Simulation summary

[DFT-PBEsol] 1T-palladium diselenide (#164), at 3 GPa (remark: doubtful): mean Fermi velocity ⟨vF⟩ = 5.542 10⁵ m/s
[PBEsol+U] Sr₂LaFeO₆ (#148): net magnetic moment μ = 0.30 μB/atom
[EAM (force field)] titanium aluminide (TiAl) (#187), +1.6% biaxial strain in the (11-20) plane, other dimensions held: E_strained − E_unstrained = 4.122 meV/atom, half-trace of the in-plane stress tensor (compression negative) = 2.248 GPa
[DFT (r2SCAN)] In₆AlGaS₈ (#38): electron effective mass = 0.41 m_0
[DFT-PBE] RbLaZr2O6 (P4/mmm) (remark: doubtful): orientationally averaged effective hole mass (harmonic average) = 1.764 m_0
[DFT-PBEsol] In₂Al₃NP₄ (#8), +1% biaxial strain in the (010) plane: average volume per atom = 20.1 Å3/atom
[DFT-PBEsol] AlBN₂ (#115), +3.6% shear strain between [100] and [001]: mean nearest-neighbor separation = 1.678 Å, shortest Al–X distance (X in the first shell) = 1.831 Å, maximum distance from Al to its first-shell neighbors = 1.855 Å
[DFT-PBEsol] Cd₃Zn (#221): crystallographic density Dx = 8.714 g/cm3, mean nearest-neighbor separation = 3.005 Å, a-axis lattice constant = 4.249 Å, average Cd-site bond length (12 nearest neighbors) = 3.005 Å
[DFT-PBE] Cu₂GaAlO₄ (#164): crystallographic density Dx = 5.532 g/cm3, mean nearest-neighbor separation = 1.899 Å, a-axis lattice constant = 2.946 Å, lattice parameter c = 11.49 Å, average Ga-site bond length (6 nearest neighbors) = 1.995 Å
[DFT-PBEsol] SnSi₅ (#156): average volume per atom = 22.2 Å3/atom
[HSE06@PBE] defect chalcopyrite zinc gallium selenide (#82), +2% biaxial strain in the (001) plane: theoretical direct band gap = 2.376 eV; vs measured: unstrained ZnGa2Se4 (defect chalcopyrite, I-4): band gap = 2.2 eV (298 K, approximate)
[DFT-PBEsol] ZnNiSi₂O₆ (#15): electron effective mass = 3.81 m_0
[DFT-PBEsol] rhombohedral RbGeI3 (R3m), +3% biaxial strain in the (10-10) plane: lattice parameter c = 10.40 Å, crystallographic density Dx = 4.372 g/cm3, (101̄0) out-of-plane strain = -1.843 %
[DFT-PBEsol] aluminum niobate (AlNbO₄) (#119): Debye temperature from elastic wave velocities = 573.7 K
[DFT-PBE] TiTaSiGe (#47), +2% uniaxial strain along [100], other dimensions held: mean nearest-neighbor separation = 2.629 Å, shortest Ge–X distance (X in the first shell) = 2.613 Å, maximum distance from Ge to its first-shell neighbors = 3.031 Å
[DFT-PBE] ZrSnSi₂O₈ (#6): formation energy per atom = -2.31 eV atom⁻¹